Within rev-vdW-DF2//r2SCAN+rVV10, the reaction O-AlMe2* + NH3 → O-AlMe(NH2)* + CH4 (co-reactant's ligand exchange; following O-H* + AlMe3 → O-AlMe2* + CH4; the grafted Al is bonded to one O and one OH of the surface) on α-cristobalite SiO₂(101) with 4.9 Q3 silanols (single Si-OH) per nm² (1.63 nm² supercell) (remark: not checked against measurements) is found to have an E_ads of the unreacted molecule (negative = bound) of -0.97 eV, a reaction energy at the most stable site found, from separated reactants to separated products of -1.23 eV and an E(adsorbed products) − E(separated reactants), before desorption of -0.59 eV.
Within r2SCAN+rVV10, the etch step (*Si)2(*SiF)Si• + CCl4(g) → (*Si)2(*SiF)SiCl + CCl3(g) (the dangling bond taking Cl from CCl4) on F-terminated Si(100)-(2×1), one F per dimer atom (1.18 nm² supercell) (remark: not checked against measurements) is found to have an adsorption energy E_ads prior to reaction, with negative values for exothermic adsorption of -0.43 eV, a reaction energy from the separated reactants to the separated products of -1.36 eV, an energy of the adsorbed products relative to the separated reactants, before desorption of -1.58 eV and an energy to desorb the gaseous product of 0.22 eV.
The etch step (*Si)SiCl3 + HCl(g) → *SiH + SiCl4(g) (HCl breaking the last Si-Si back bond; once the site has reacted with 2 HCl) on Si₀.₅Ge₀.₅(100)(2×1) with one Cl per dimer atom (1.22 nm² supercell) was studied in HSE06-D3(BJ)//r2SCAN+rVV10 (remark: not checked against measurements; includes the strain of a crowded layer; one random arrangement of the alloy), where its adsorption energy E_ads prior to reaction, with negative values for exothermic adsorption equals -0.18 eV, its reaction energy from the separated reactants to the separated products equals -1.23 eV, its energy of the adsorbed products relative to the separated reactants, before desorption equals -1.78 eV and its energy to desorb the gaseous product equals 0.55 eV.
The reaction Si2H6(g) → Si2H5* + H* (dissociative adsorption) at the two atoms of one dimer (bare Si and bare Si) on adsorbate-free Si(001)-(2×1) with one P atom immediately below the reaction site (2.36 nm² supercell) was studied in r2SCAN+rVV10 (remark: not checked against measurements), where its E_ads of the unreacted molecule (negative = bound) equals -0.61 eV and its reaction energy with the separated reactants as the zero of energy, to the product equals -2.49 eV.